According to LAK on r2SCAN geometries, In$_2$O$_3$ (Ia-3) doped on O sites at an atomic ratio F/(F + O) = 4.17% (1.9×10²¹ cm⁻³) (periodic dopants in charge state q = 0, undoped lattice parameters from r2SCAN, w/o SOC) (remark: the same calculation in HSE06 missed its lab check) has an E$_F$ − E$_{VBM}$ of 3.487 eV, an absorption-edge blueshift of 1.597 eV, a m*$_e$,opt of 0.464 m_e and a Drude plasma frequency of 2.38 eV.
At the B3LYP-D4/C-PCM level, the second intermediate species formed as H$_3$PO$_4$ splits the silicon–nitrogen bond of Si(CH$_3$)$_2$(NH$_2$)-NHSiH$_3$ (a cluster mimicking SiCN) in aqueous solution (3 further explicit waters, etchant at 1 mol/L, associative path; at this point: adduct) shows an interatomic distance r(Si-N) for the bond to the departing group of 2.076 angstrom, a length of the new Si-O bond of 1.687 angstrom and an angle subtended at the central atom by the added group and the leaving group of 84 deg.
According to RPBE, Ru vacancy migration in hcp ruthenium [P6$_3$/mmc] (path: a nearest-neighbour hop in the basal plane) (remark: the same calculation in PBEsol missed its lab check) has a minimum eigenvalue of ΔP$_{ij}$ = P$_{ij}$(saddle) − ⟨P$_{ij}$(ground state)⟩, averaged over orientations, P being the elastic dipole tensor (positive for expansion) of 0.9 eV, a second-largest eigenvalue of the migration dipole tensor P$_{sad}$ − ⟨P$_{gs}$⟩, ground state averaged over its orientations, positive sign for dilation of 6.3 eV and a largest eigenvalue of ΔP$_{ij}$ = P$_{ij}$(saddle) − ⟨P$_{ij}$(ground state)⟩ averaged over orientations (positive for lattice expansion) of 9.5 eV.
At the r2SCAN ΔSCF on r2SCAN+rVV10 geometries level, a C atom (bonded to 2 H and 2 C; one of 2 alike) of intact adsorbed (benzene)(1,3-cyclohexadiene)ruthenium on pristine molybdenum (110) substrate (coverage = 0.89/nm2) (remark: not checked against measurements; partly dissociated, with a bond stretched by over 18%) shows an initial-state part of the C 1s shift (relative to C bonded to 2 H and 2 C in gaseous Ru(C6H6)(chd), after adding the adsorbate-free surface's work function) of 2.04 eV.
At the r2SCAN with HSE06 band edges level, Cu substituting for Zn (Cu$_\text{Zn}$) in B4 zinc oxide (remark: this method missed its lab check) shows a highest stable charge state of 1 e.
At the PBEsol + Landauer transport level, the MnP-type NiSi(010) / about 10 Å of melt-quenched TiN / MnP-type NiSi(010) junction (lowest-energy of 3 small samples, layers listed bottom to top, close-packed rows parallel) (remark: the same calculation in r2SCAN missed its lab check on sharp joins of pure metals; a learned potential made the glass) shows a resistance-area product of 5.74 fΩ m², a mean electron reflection probability of 76.8 % and a Landauer conductance divided by cross-sectional area of 0.1338 ×10¹⁵ S/m².
According to RPBE//r2SCAN+rVV10, the etch step (*Si)2(*SiCl)Si• + CCl4(g) → (*Si)2(*SiCl)SiCl + CCl3(g) (the dangling bond taking Cl from CCl4) on chlorine-passivated Si(100)-2×1 surface with one chlorine atom on each dimer atom (in-plane cell area of 1.18 nm²) (remark: r2SCAN+rVV10 missed its lab check on barriers; no saddle was found; semilocal DFT tends to lower or remove radicals' barriers) has an overall E$_a$ (max. rise from any state to a later one, incl. desorption) of 0.00 eV.
At the PBE0-D3(BJ)//ωB97X-D3(BJ) level, the unimolecular decomposition of SnF$_2$Br(g) to SnFBr(g) and F(g) (remark: not checked against measurements) shows a 0 K bond dissociation energy of 2.79 eV.
At the TASK on r2SCAN+rVV10 geometries level, 2H-MoSe2 (P63/mmc) with Re on 3.12% of the Mo sites (5.0×10²⁰ cm⁻³) (bulk layered crystal, periodic array of neutral dopants, at the undoped r2SCAN+rVV10 lattice, no spin-orbit coupling) (remark: not checked against measurements; its carriers are neither clearly free nor bound) shows an energy of the conduction valley at 0.25 of the way from K to H relative to the band edge (undoped host) of 0.033 eV, a depth of the valence valley at K below the valence band edge (undoped host) of 0.330 eV and a change on doping in the depth of the valence valley at K below the valence band edge of -0.005 eV.
At the r2SCAN level, t-phase ZrO$_2$ (P42/nmc) doped with 3.12% Al (cation-site basis) and 1.56% F (anion-site basis) (no applied stress, one SQS realization with cell contents Zr$_{31}$AlO$_{63}$F) (remark: not checked against measurements) shows an average high-frequency dielectric constant ε$_∞$ of 4.99.
According to HISS + transition-state theory with a kT/h prefactor, an In dangling bond (backed by two As and two O) near the interface of Al2O3 on In-terminated InAs(001) (1.0 Å into the InAs from interface 1, the upper cation-terminated (001) face of InAs against Al2O3, total charge 0, reaction: In• + H2 → In-H + H) (remark: one path at one site in one model; the released atom ends up bonded, not free; may include a change elsewhere in the stack; a carrier stays in the bands, so the reacting atoms have another charge; not checked against measurements) has a log10(k$_f$/s⁻¹) with zero-point energy correction at 125 °C of -7.0, a log10(k$_f$/s⁻¹) with zero-point energy correction at 400 °C of 1.3, a log10(k$_{rev}$/s⁻¹) with zero-point energy correction at 125 °C of 1.8 and a log10(k$_{rev}$/s⁻¹) with zero-point energy correction at 400 °C of 6.5.
At the optB88-vdW//rev-vdW-DF2 level, SiHCl(ads) on CoSi$_2$(110) with Co/Si termination (remark: the same calculation in rev-vdW-DF2 missed its lab check) shows a formation energy w.r.t. SiH$_4$(g) + HCl(g) + H$_2$(g) of -1.51 eV.